Calculated properties

At the r²SCAN level, KTl2F8 (space group C2/m) shows a total spin magnetization with SOC of 1.00 μB per formula unit.